First-principles data

formula & case & functional & remark & ¹⁷O NMR quadrupolar coupling parameter C_Q [MHz] \\
\hline
amorphous oxide with a metal composition of In:Ga:Zn = 10:1:1 & O atom (bonded to 3 In; 3.03 Å from the defect) at an O vacancy holding one H (charge -1; as H on metal; the missing O was bonded to 3 In and 1 Zn; nearest metals In at 1.7 Å, In at 2.0 Å, In at 2.3 Å, In at 3.5 Å and In at 3.9 Å) & LAK on r2SCAN geometries & such values missed their lab check; a learned potential made the glass; it may ionize in a larger cell; metals trap two of the electrons, and in HSE06 such forms are almost never as stable as charge +1 & 2.59 \\